Calculated properties

HfFeIr [Imma, orthorhombic] by r²SCAN → density of states at the Fermi level with spin-orbit coupling 0.59 per eV per atom, cohesive energy with SOC 6.34 eV per atom
MgGa6Sn2 [C2/m, monoclinic] by r²SCAN → density of states at the Fermi level with spin-orbit coupling 0.36 per eV per atom
SrRhCuSb2 [P4/nmm, tetragonal] by r²SCAN → density of states at the Fermi level with spin-orbit coupling 0.55 per eV per atom
Ir2Si [Fm-3m, cubic] by r²SCAN → density of states at the Fermi level with spin-orbit coupling 0.79 per eV per atom, cohesive energy with SOC 6.32 eV per atom
La2IrAgGa [P21/m, monoclinic] by r²SCAN → density of states at the Fermi level with spin-orbit coupling 0.70 per eV per atom
Hf2FePdCu2Al2 [P-4m2, tetragonal] by r²SCAN → density of states at the Fermi level with spin-orbit coupling 0.49 per eV per atom
Tl2Pb7 [P-31m, trigonal] by r²SCAN → density of states at the Fermi level with spin-orbit coupling 0.48 per eV per atom
Mg2In8Sn [P4/mmm, tetragonal] by r²SCAN → density of states at the Fermi level with spin-orbit coupling 0.42 per eV per atom
Pd3PtGa [Pnma, orthorhombic] by r²SCAN → density of states at the Fermi level with spin-orbit coupling 0.75 per eV per atom
ZrTa3Ru4 [Pmmm, orthorhombic] by r²SCAN → density of states at the Fermi level with spin-orbit coupling 0.77 per eV per atom, cohesive energy with SOC 7.00 eV per atom
TaNb2W5 [I4/mmm] by r²SCAN → density of states at the Fermi level with spin-orbit coupling 0.40 per eV per atom, cohesive energy with SOC 7.34 eV per atom
Zr10CoBi6 [P-31m, trigonal] by r²SCAN → density of states at the Fermi level with spin-orbit coupling 0.81 per eV per atom
Ce8TaS17 [C2/m, monoclinic] by r²SCAN → density of states at the Fermi level with spin-orbit coupling 0.96 per eV per atom
CaLaPt2Zn2 [P-3m1, trigonal] by r²SCAN → density of states at the Fermi level with spin-orbit coupling 0.54 per eV per atom, cohesive energy with SOC 4.06 eV per atom
Pt2CuAg [R-3m, rhombohedral] by r²SCAN → density of states at the Fermi level with spin-orbit coupling 0.40 per eV per atom
HfNiCu [Cmmm, orthorhombic] by r²SCAN → density of states at the Fermi level with spin-orbit coupling 0.34 per eV per atom, cohesive energy with SOC 5.15 eV per atom
Sr8AuZn2 [P-1, triclinic] by r²SCAN → density of states at the Fermi level with spin-orbit coupling 0.86 per eV per atom
TaVNi [Imma, orthorhombic] by r²SCAN → density of states at the Fermi level with spin-orbit coupling 1.14 per eV per atom, cohesive energy with SOC 5.75 eV per atom
BiF4 [I41/amd, tetragonal] by r²SCAN → density of states at the Fermi level with spin-orbit coupling 0.11 per eV per atom
Sr2AgAu3Ga4 [P-4m2, tetragonal] by r²SCAN → density of states at the Fermi level with spin-orbit coupling 0.42 per eV per atom
CaZrIr2 [P4/mmm, tetragonal] by r²SCAN → density of states at the Fermi level with spin-orbit coupling 0.32 per eV per atom, cohesive energy with SOC 5.80 eV per atom
Mg3IrPd2Sn3 [P-62m] by r²SCAN → density of states at the Fermi level with spin-orbit coupling 0.34 per eV per atom
Hf2NbGe2 [P4/mbm, tetragonal] by r²SCAN → density of states at the Fermi level with spin-orbit coupling 0.37 per eV per atom
Rh2Bi5 [C2/c] by r2SCAN+rVV10 → density of states at the Fermi level with spin-orbit coupling 0.50 per eV per atom